Q: What does optB88-vdW//rev-vdW-DF2 give for the reaction MoO2(CH3)Br* → MoO2Br* + CH3* on Mo(110) (remark: the same calculation in rev-vdW-DF2 missed its lab check)?
A: The activation barrier from the adsorbed reactant is 0.34 eV.

Task: estimate the r2SCAN+rVV10//rev-vdW-DF2 result for CH2CH* dissociation to CH2* + CH* on Al3Ti(110)-Al (remark: the same calculation in rev-vdW-DF2 missed its lab check).
Answer: activation barrier from the adsorbed reactant 0.92 eV

Q: What does rev-vdW-DF2 give for the elementary step C2H2* → CHC* + H* on the Al-terminated (001) surface of θ-phase CuAl2 at a preadsorbed O coverage of 13.7 nm⁻² (slab cell with a surface area of 1.46 nm²) (remark: this method missed its lab check on clean surfaces' barriers; the surface itself rearranges; the layer rearranges into a lower form than its reference; an adsorbed state may be short-lived; the layer has a lower arrangement that the search missed; counts from the reactant's rearranged layer; may include a further rebuilding of the surface)?
A: The activation barrier from the adsorbed reactant is 2.04 eV.

Q: What does rev-vdW-DF2 give for CH3Cl* → CH3* + Cl* on Al/Ir-terminated IrAl(110) (remark: this method missed its lab check)?
A: The activation barrier from the adsorbed reactant is 0.94 eV and the energy of the transition state relative to the gas-phase reactant is 0.51 eV.

Task: estimate the RPBE//rev-vdW-DF2 result for the reaction OH* → H* + O* on Ru(10-15).
Answer: activation barrier from the adsorbed reactant 1.01 eV

Task: estimate the r2SCAN+rVV10//rev-vdW-DF2 result for PF2* → PF* + F* on Ni/Si-terminated NiSi(111) (remark: the same calculation in rev-vdW-DF2 missed its lab check; the surface itself rearranges).
Answer: activation barrier from the adsorbed reactant 0.38 eV

Task: estimate the rev-vdW-DF2 result for SiHF3_ad → SiHF2_ad + F_ad on PtSi (011) (Si-terminated, axes b < a < c) (remark: this method missed its lab check).
Answer: activation barrier from the adsorbed reactant 0.81 eV and energy of the transition state relative to the gas-phase reactant 0.59 eV

Q: What does RPBE//rev-vdW-DF2 give for the reaction SiHCl3* → SiHCl2* + Cl* on Si-terminated NiSi2(111) (remark: the reactant is unbound in this method, so this means little)?
A: The activation barrier from the adsorbed reactant is 0.87 eV.

Task: estimate the rev-vdW-DF2 result for OH* dissociation to H* and O* on the Rh(211) surface (remark: this method missed its lab check).
Answer: activation barrier from the adsorbed reactant 0.94 eV

Task: estimate the r2SCAN+rVV10//rev-vdW-DF2 result for the surface reaction SiH2Cl* → SiHCl* + H* on the Si-terminated MnP-type RhSi(011) surface (axes b < a < c) (remark: the same calculation in rev-vdW-DF2 missed its lab check).
Answer: activation barrier from the adsorbed reactant 0.44 eV

Task: estimate the rev-vdW-DF2 result for the reaction CHOH* → CH* + OH* on Ni-terminated δ-Ni2Si(100) (axes b < a < c) (remark: this method missed its lab check).
Answer: activation barrier from the adsorbed reactant 0.94 eV

Task: estimate the RPBE//rev-vdW-DF2 result for hydrogen transfer from adsorbed CH3CHC to the Si-terminated (10-11) surface of hexagonal MoSi2 to form adsorbed CH2CHC (remark: the surface itself rearranges).
Answer: activation barrier from the adsorbed reactant 1.57 eV

Task: estimate the r2SCAN+rVV10//rev-vdW-DF2 result for the reaction SiCl* → Cl* + Si* on Si-terminated HfSi(210) (axes b < c < a) (remark: the same calculation in rev-vdW-DF2 missed its lab check).
Answer: activation barrier from the adsorbed reactant 0.17 eV

Task: estimate the optB88-vdW//rev-vdW-DF2 result for the reaction CH3C(CH2)2NH2* → CH3C(CH)(CH2)NH2* + H* on Mo/N-terminated β-Mo2N(001) (remark: the same calculation in rev-vdW-DF2 missed its lab check).
Answer: activation barrier from the adsorbed reactant 0.66 eV

Task: estimate the RPBE//rev-vdW-DF2 result for CH3CH(CH2)CH3 ligand dissociation on Al/Sc-terminated Al3Sc(111) (Al(CH3CH(CH2)CH3)I* → AlI* + CH3CH(CH2)CH3*).
Answer: activation barrier from the adsorbed reactant 1.24 eV

Task: estimate the r2SCAN+rVV10//rev-vdW-DF2 result for CH2NCH* dissociation to CH2N* + CH* on TaSi2(10-12)-Si (remark: the same calculation in rev-vdW-DF2 missed its lab check; the surface itself rearranges; the barrier may be far too high, as the path may not begin at the reactant's lowest pose).
Answer: activation barrier from the adsorbed reactant 1.04 eV

Q: What does rev-vdW-DF2 give for the decomposition of surface-bound Pt(CH3)2 to surface-bound Pt(CH2)(CH3) and hydrogen adatom on Pt(111) (remark: this method missed its lab check; a stray imaginary mode, so a lower structure may lie near)?
A: The activation barrier from the adsorbed reactant is 0.55 eV.

Task: estimate the RPBE//rev-vdW-DF2 result for the reaction IrO(CH2CHCH2)* → IrO* + CH2CHCH2* on Ir(211).
Answer: activation barrier from the adsorbed reactant 0.27 eV

Q: What does RPBE//rev-vdW-DF2 give for AlFI2* → AlFI* + I* on Al/Ni-terminated NiAl(110) (remark: a bond is so stretched that an adsorbate may be little more than its pieces)?
A: The activation barrier from the adsorbed reactant is 0.08 eV.

Q: What does RPBE//rev-vdW-DF2 give for dissociation of adsorbed CH3CH2CH2CH into CH3CH2CH2C* and H* on Si-terminated t-WSi2(112) (tetragonal)?
A: The activation barrier from the adsorbed reactant is 0.80 eV.

Task: estimate the optB88-vdW//rev-vdW-DF2 result for the RuH2* ⟶ RuH* + H* dissociation on the mixed Ru/Si-terminated (110) facet of RuSi (CsCl type) (remark: the same calculation in rev-vdW-DF2 missed its lab check).
Answer: activation barrier from the adsorbed reactant 0.51 eV

Task: estimate the rev-vdW-DF2 result for the reaction Al(CH3CH(CH2)CH3)2(EtCp)* → Al(CH3CH(CH2)CH3)2* + (EtCp)* on Al/Co-terminated CoAl(110) (remark: this method missed its lab check; the program warned about an electronic state).
Answer: activation barrier from the adsorbed reactant 0.54 eV

Q: What does optB88-vdW//rev-vdW-DF2 give for the decomposition of surface-bound BHCl2 to surface-bound BHCl and chlorine adatom on Co(0001) (remark: the same calculation in rev-vdW-DF2 missed its lab check)?
A: The activation barrier from the adsorbed reactant is 0.12 eV and the energy of the transition state relative to the gas-phase reactant is -1.43 eV.

Task: estimate the rev-vdW-DF2 result for the dissociation AlH(Me-amd)* → AlH* + Me-amd* on the Al/Rh-terminated RhAl(110) surface (Me-amd: N,N'-dimethylacetamidinate) (remark: this method missed its lab check; a much lower path may exist; DFT didn't follow the whole path).
Answer: activation barrier from the adsorbed reactant 2.01 eV